Simulation summary

Co2RuNi2Al5 in P4mm, -3% uniaxial strain along [001]; DFT (PBEsol); magnetic moment per atom 0.02 Bohr magnetons per atom
C14H4Cl6N4 in P-1, No. 2; r2SCAN+D3(BJ)-ATM+SOC (remark: doubtful); average electron effective mass 4.83 m_0
Mn2Au4Ag3 in C2/m, No. 12; HISS; electronic density of states near the Fermi level (within about 0.2 eV) 0.223 states/eV per atom; spin polarisation near the Fermi level -11.29 %; maximum atom-resolved spin moment 4.638 Bohr magnetons
GaVS4 in Pnc2, No. 30; PET-OMAD-S (machine-learned potential); lowest ω_opt(Γ) (< 0 if imaginary) 42.76 cm-1